First-principles data

We ran PBEsol on trigonal Ca2Mg4AsBi3 (P3m1, no. 156) and found that its formation enthalpy is -0.6 eV/atom.
When cubic ruthenium monosilicide (RuSi) (P2_13, no. 198) (in the unit cell of CoSi) is calculated with MACE-MPA-0 (machine-learned potential), the VRH shear modulus G is 207.0 GPa, the Hill-averaged Young's modulus is 541.1 GPa, the elastic stiffness constant C11 is 720.5 GPa, the elastic stiffness constant C12 is 341.4 GPa and the elastic stiffness constant C44 is 219.5 GPa.
When monoclinic Hf4PtZn (C2/m, no. 12) is calculated with WC, the density of states within about 0.2 eV of the Fermi energy is 0.637 states/eV per atom.
We ran r²SCAN on hexagonal TiMoN2 (P-6m2, no. 187) (-1.5% (0001) biaxial strain, out-of-plane dimension fixed) and found that its avg. NN distance rNN is 2.106 Å, its minimum first-shell coordination distance d_min of Mo is 2.149 Å and its maximum first-shell Mo–neighbour separation r_max is 2.178 Å.
Experimentally, NiCl2 (R-3m) has an ordered moment of 2.11 μB (CdCl2 type, for Ni). When CdCl2-type nickel(II) chloride is calculated with HSEsol, the largest single-site spin moment (m_max) is 1.617 μB.
We ran PBEsol on Pt6ZnSn (P4/mmm) (+2.4% uniaxial strain along [001]) and found that its volume per atom is 15 A^3/atom.
When Mn2SbO6 (P42/mnm) is calculated with PBE+U, the formation enthalpy is -1.9 eV/atom.
We ran r²SCAN on tetragonal ordered CdSe0.5Te0.5 (P4/mmm, no. 123) (in the unit cell of Sn2SeTe) and found that its density of states within about 0.2 eV of the Fermi energy is 0.396 states/eV per atom and its Fermi-surface average of vF is 3.297 10⁵ m/s.